Calculated properties

Compound  Symmetry  System  Method  Remark  Result
amorphous In-Ga-Zn oxide (In:Ga:Zn = 1:2:1)  -  O atom (bonded to 2 In and 1 Ga; 2.76 Å from the defect) at an O vacancy (charge 0; the missing O was bonded to 1 In, 1 Ga and 1 Zn; nearest metals Ga at 1.6 Å, Zn at 1.8 Å, In at 2.0 Å, Zn at 3.4 Å and Ga at 3.5 Å)  r2SCAN  such values missed their lab check; a learned potential made the glass  quadrupole coupling C_Q of ¹⁷O -3.57 MHz; field-gradient asymmetry η 0.89
C11b-MoSi2(110)/N (7.1 nm⁻²)/C11b-MoSi2(110) stack  -  stacking from bottom to top, close-packed rows parallel  RPBE  the same calculation in r2SCAN missed its lab check; an idealized interface  work of separation (at the weakest cut) 2.21 J/m²
gas-phase dissociative electron attachment e⁻ + Ti(SiMe3)Cl3 → Ti(SiMe3)Cl2⁻ + Cl  -  -  r2SCAN-D4//ωB97X-D3(BJ)  not checked against measurements  thermochemical threshold energy at 0 K 2.88 eV
wurtzite ZnO  No. 186  nickel interstitial defect  HSE06  a lower state may be missing; this method missed its lab check on levels  zero phonon line (hole capture at charge +1) 2.30 eV; relaxation energy (hole capture at charge +1) 2.23 eV; mean phonon energy (hole capture at charge +1) 26 meV; lower bound on the Huang Rhys factor (hole capture at charge +1) 85.8; classical barrier to nonradiative capture (hole capture at charge +1) 0.00 eV
H2 adsorbed on Ru(0001) with an H precoverage of 7.9 nm⁻²  -  slab area 1.02 × 10⁻¹⁴ cm² per cell  rev-vdW-DF2  -  shortest bond from adsorbate H to surface Ru 1.75 Å; H-H bond length within the adsorbate 0.90 Å
β-SiC  -  zinc on the silicon site, most stable configuration of each charge state  r2SCAN  not checked against measurements  transition level above valence band (0/-1) 0.57 eV; pressure coefficient of the transition level's height above the valence band (0/-1) 2 meV/GPa; pressure coefficient of the transition level's depth below the conduction band (0/-1) -5 meV/GPa
Si-Si scission by H2O(l) (Si model cluster: SiH(SiH3)(OH)-SiH3)  -  3 additional explicit water molecules, pure water, associative mechanism  ωB97M-V/SMD//B3LYP-D4  this method missed its lab check  electronic energy of the product complex relative to the separated reactants -124.7 kJ/mol
bare Cu(111)  -  Cr atom (in C5CrO5; bonded to 5 C, and to 2 Cu of the surface) of reacted Cr(CO)6 (split into C5CrO5 (on Cu) and CO (on Cu)), coverage 1.14 per nm²  r2SCAN ΔSCF on r2SCAN+rVV10 geometries  not checked against measurements; other products may be lower; less sure for a transition metal in a compound  core-level Cr 2p3/2 binding-energy shift (relative to Cr bonded to 6 C in gaseous Cr(CO)6, after adding the adsorbate-free surface's work function) -2.48 eV; initial-state part of the Cr 2p3/2 shift (relative to Cr bonded to 6 C in gaseous Cr(CO)6, after adding the adsorbate-free surface's work function) -0.01 eV; final-state (screening) part of the Cr 2p3/2 shift (relative to Cr bonded to 6 C in gaseous Cr(CO)6, after adding the adsorbate-free surface's work function) -2.47 eV
β-ZrF4(100) with one added ZrF4 unit  -  reaction Zr(C2H5)3* + F* → ZrF(C2H5)3(g) at the added Zr atom (originally bonded to 6 F), periodic surface cell, 1.54 nm² in area  rev-vdW-DF2//r2SCAN+rVV10  not checked against measurements  desorption energy of the etch product 1.48 eV
C  No. 227  compressed along the [111] axis, cell otherwise free to relax  r2SCAN  -  strain energy (at 12% compressive strain) 397.8 meV/atom; strain energy (at 14% compressive strain) 560.9 meV/atom; strain energy (at 16% compressive strain) 758.5 meV/atom; strain energy (at 18% compressive strain) 993.1 meV/atom; strain energy (at 20% compressive strain) 1267.4 meV/atom; strain energy (at 22% compressive strain) 1583.8 meV/atom
HfZrO4  No. 7  gallium on the hafnium site, polar orthorhombic phase, Hf and Zr in alternate (001) planes, charge -2, spin 1/2, about C1 symmetry, nucleus: Zr with 7 O at 2.01 to 2.29 Å, 3.46 Å from the atom with the most spin  HSE06  this charge is never the stable one  quadrupole coupling eQVzz/h of ⁹¹Zr -24.2 MHz; field-gradient asymmetry η 0.83; net spin on the atom (in its Voronoi cell) 0.006 electrons; net s spin on the atom (in its PAW sphere) 0.001 electrons; net d spin on the atom (in its PAW sphere) 0.004 electrons
ZB GaAs  -  germanium on the gallium site, defects of charge +1, ignoring scattering from mobile carriers  HSE06 (partly with r2SCAN force constants) + T-matrix and Boltzmann transport  the same calculation in r2SCAN missed its lab check on dopants that give free carriers; the defect's scattering is probably a little low  threshold defect concentration (lowering the lattice thermal conductivity at 300 K by 10%) 2e+20 cm⁻³
low-density amorphous form of SiO2  -  reaction Si-O + H2O → Si-OH + H-O of one molecule with one Si-O bond, breaking one 1.63 Å bond, chosen for its low saddle-point energy, between an attacked Si with 4 O ligands and a leaving O linking 2 Si at an angle of 125°  rev-vdW-DF2 on r2SCAN+rVV10 geometries  not checked against measurements; the glass is a bond-switching model  energy of the molecule beside the bond before it reacts (relative to the free gas and the empty glass) -0.50 eV
O vacancy near the amorphous Al2O3/amorphous In3GaZn2O8 interface  -  interface 2, depth 1.4 Å into a-Al2O3, 3 aluminum neighbors  TASK  one site in one model; one charge is only metastable; a nearby site is lower; a lower state of another sort isn't counted; includes a wider rearrangement of the stack; not converged with the cell's size; a lower structure may be missing; the same calculation in HSE06 missed its lab check  transition level above valence band of amorphous In3GaZn2O8 (+2/+1) 2.08 eV
amorphous SiO2 on amorphous InGaZnO4 (model 2)  -  added N atom (bonded to 1 H at 1.01 Å and 2 Si at 1.69 to 1.70 Å; 5.9 Å into the amorphous SiO2 from the interface) at an O vacancy with added NH (charge 0; 6.3 Å into the amorphous SiO2 from the interface) in a stack  PBEsol ΔSCF on HSE06 geometries  atoms' shifts narrowly missed their lab check; one small model of the interface  core-level N 1s binding energy (from the valence band maximum of amorphous InGaZnO4, calibrated to one measured line) 396.73 eV
HfO2  Pca21  interstitial Ti, in the lowest form on its migration path  HSE06  not checked against measurements  lowest principal value of the elastic dipole (positive if it expands the crystal) (charge +4, Fermi level at the valence band top) 18.6 eV; middle principal value of the elastic dipole (positive if it expands the crystal) (charge +4, Fermi level at the valence band top) 29.4 eV; highest principal value of the elastic dipole (positive if it expands the crystal) (charge +4, Fermi level at the valence band top) 52.2 eV
reaction CoCp(CO)2* + H* → Co(CO)2* + CpH* on Al/Co-terminated CoAl(110)  -  -  optB88-vdW//rev-vdW-DF2  this method puts whole depositions too far uphill; the program warned about an electronic state  reaction energy (each species adsorbed separately) 0.25 eV
the gas-phase reaction cyclo[CH2CH2CH2CH2CH2CH2CHCH] → cyclo[CH2CH2CH2CH2CHCHCHCH] + H2  -  -  transition-state theory on CCSD(T)//PBE0-D3(BJ) with Lindemann falloff  the same calculation in ωB97M-V missed its lab check on main-group rates  log10 of the rate constant in s⁻¹ (300 °C, in 100 Pa of N2) -12.3
substitutional fluorine impurity (F_O) in an amorphous oxide of In and Zn in the atomic ratio 1:5  -  site: O, original bonds: Zn 1.94/1.94/1.96/1.96 Å, Fermi level: CBM, reference states: ½F2 and ½O2  r2SCAN  a learned potential made the glass; not checked against measurements; one site in one model; in a larger cell the conduction band may take its electrons; includes a lasting rearrangement of the glass  formation energy (charge -1) 0.81 eV
vitreous Nb2O5  -  one H2 molecule, transition state at a single cell's bottleneck: centre to nearest atom of the empty glass 2.03 Å, ring composition 6 Nb and 6 O, shortest guest–glass separation H···O 2.04 Å  r2SCAN+rVV10  a learned potential made the glass  harmonic wavenumber of the guest with the glass held still (highest mode) 4440 cm-1; harmonic wavenumber of the guest with the glass held still (2nd highest mode) 840 cm-1; harmonic wavenumber of the guest with the glass held still (3rd highest mode) 660 cm-1; harmonic wavenumber of the guest with the glass held still (4th highest mode) 550 cm-1; harmonic wavenumber of the guest with the glass held still (5th highest mode) 430 cm-1
an adlayer of atomic O on Hf/N-terminated HfN(100)  -  1.03 nm² cell  optB88-vdW//rev-vdW-DF2  not checked against measurements; the program warned about an electronic state  mean formation energy per adsorbate (1.0 per nm², against O2(g)) -3.72 eV
low-density a-InGaZnO4 (ρ = 5.53 g/cm³)  -  Ga atom (neighbours O at 1.82, 1.84 and 1.87 Å; H at 1.62 Å; nearest metal Ga at 3.06 Å; 1.62 Å from the defect) at an O vacancy holding two H (charge +2; as one H on metal and a hydroxyl; the missing O was bonded to 3 In and 1 Ga; nearest metals Ga at 1.9 Å, In at 2.3 Å, In at 2.4 Å, In at 2.6 Å and In at 3.5 Å)  LAK ΔSCF on r2SCAN geometries  not checked against measurements; a learned potential made the glass; includes a lasting rearrangement of the glass; without the cell's charged background, about 0.2 eV higher per unit of positive charge  core-level Ga 2p binding-energy shift (relative to its element's mean in the defect-free film) 0.37 eV
OH on (CH3)3CN-precovered Mo(110) (1.7 (CH3)3CN/nm²)  -  slab area 1.75 × 10⁻¹⁴ cm² per cell  rev-vdW-DF2  -  shortest bond from adsorbate O to surface Mo 2.15 Å; O-H bond length within the adsorbate 0.97 Å
gas-phase electron-impact dissociative ionization e + InFCl → InF⁺ + Cl + 2e  -  -  r2SCAN-D4//ωB97X-D3(BJ)  not checked against measurements  thermochemical threshold energy at 0 K 11.81 eV
surface reaction Ta(HF)NF3* → TaNF3* + HF* on the N termination of ε-phase TaN(10-11)  -  -  harmonic transition-state theory on rev-vdW-DF2  this method missed its lab check on barriers; freeing the products takes more than this barrier; only an estimate, as no saddle converged; a reactant or product has no intact minimum; further bonds break past the saddle  log10 of the forward rate constant in s⁻¹ (200 °C) 12.7; log10 of the forward rate constant in s⁻¹ (300 °C) 12.6; log10 of the forward rate constant in s⁻¹ (400 °C) 12.6
the Σ5 (310)[001] symmetric tilt grain boundary in fcc Au  -  -  r2SCAN  this method missed its lab check  grain boundary energy 0.393 J/m²; excess volume per area 0.33 Å
clean (110) facet of W  -  reaction Mo(NMe2)4 → C8H23MoN4* + H* (by C-H scission; Mo(NMe2)4 = tetrakis(dimethylamido)molybdenum) at a full inhibitor layer of (dimethylamino)trimethylsilane (bound by SiMe3(NMe2) → SiC5H14N* + ½ H2; 2.0 per nm²), 10 Pa gas pressure, 1.48 nm² cell  transition-state theory on r2SCAN+rVV10  not checked against measurements; a product has no bond to the surface, and might desorb; an unconfirmed saddle; with estimated vibrations  log10 of the reverse rate constant in s⁻¹ (250 °C) -4.3
hydroxylated anatase TiO2(001) (4.7 terminal OH per nm²) with adsorbed C2H2  -  molecular adsorption, coverage 0.78 nm⁻²  ωB97M-V//r2SCAN+rVV10  not checked against measurements; the real surface's reconstruction is left out  adsorption energy (negative if bound) -0.31 eV
zincblende SiGe  -  fluorine interstitial defect neighboring a vacant silicon site, chemically ordered alloy, total spin moment of 2 μ_B in the -1 charge state and 1 μ_B in the -2 charge state  HSE06  the same atoms are lower as another defect; the spin is unsure; from an extrapolated curve; such barriers missed their lab check, and real ones can be far lower  classical capture barrier from the configuration-coordinate curves (hole capture at charge -2) 1.55 eV
wurtzite GaN with In on 16.7% of the cation sites  -  stress-free, one quasi-random Ga40In8N48 cell  r2SCAN+rVV10  -  effective coordination number of Ga 4.0; mean bond length of Ga 1.953 Å; effective coordination number of In 4.0; mean bond length of In 2.120 Å; effective coordination number of N 3.9; mean bond length of N 1.970 Å
CaSi  Cmcm  0.2 at.% excess Si  r2SCAN + transition-state theory with r2SCAN vibrations  this method missed its lab check on diffusion in compounds; a lower path may exist; uses lower magnetic states in which it wasn't relaxed  Arrhenius activation energy at 300 °C of the net-transport (not tracer) diffusivity of Si (along a) 1.00 eV; log10 of the net-transport (not tracer) diffusivity of Si in cm²/s at 100 °C (along a) -19.9; log10 of the net-transport (not tracer) diffusivity of Si in cm²/s at 300 °C (along a) -15.1; log10 of the net-transport (not tracer) diffusivity of Si in cm²/s at 400 °C (along a) -13.8; prefactor of the net-transport (not tracer) diffusivity of Si (along a) 4e-07 cm²/s; activation volume of the net-transport (not tracer) diffusivity of Si (along a) 1.07 atomic volumes
interstitial H in amorphous Ga-Zn oxide (Ga:Zn = 2:1)  -  charge -1, with H bonded to Ga at 1.58 Å, Zn at 1.90 Å, and 2.49 Å from the nearest O  r2SCAN  a learned potential made the glass; this method's wavenumbers just missed their lab check  highest harmonic wavenumber of H 1812 cm-1; Bader charge of H -0.42 e